As2PtRb2 (No. 63) by DFT-r2SCAN => D_calc 5.18 g/cm^3, decomposition energy ΔE_d (compound minus competing phases) -13 meV per atom, cohesive energy per atom 3.20 eV atom⁻¹
LuRhSn (Pnma) by DFT-r2SCAN => computed energy gap 0.0 eV
HfIrSi (No. 62) by DFT-r2SCAN => mean atomic volume 16 Å^3/atom
monoclinic chromium(II) sulfide by DFT-r2SCAN => computed lowest direct bandgap 0.26 eV
F3NO3S (No. 1) by r2SCAN+D4 => D_calc 2.28 g/cm^3
AgHgSBr (Pmma) by DFT-PBE => D_calc 6.13 g/cm^3, decomposition energy ΔE_d (compound minus competing phases) -28 meV per atom, cohesive energy per atom 2.09 eV atom⁻¹ [measured: AgHgSBr (orthorhombic): density 6.59 g/cm³ (X-ray density)]
Au2La (No. 191) by DFT-PBE => net spin moment 0.0 μB/atom
K2O9Si3Ti (No. 176) by r2SCANh => formation energy from the elements -3.0 eV atom⁻¹ [measured: formation enthalpy -4395.1 kJ/mol, or -3.0368 eV/atom (wadeite, 298 K, drop-solution calorimetry)]
AlF6NaTl2 (No. 225) by r2SCAN+rVV10 => net spin moment 0.0 μB/atom
Si5H6Cl8 (Cm) by r2SCAN+D4 => formation energy from the elements -0.6 eV atom⁻¹
Mg6NdPt3 (No. 187) by DFT-r2SCAN (remark: 4f levels left out) => computed energy gap 0.0 eV
BaHfSe3 (No. 167) by r2SCAN+rVV10 => computed energy gap 1.1 eV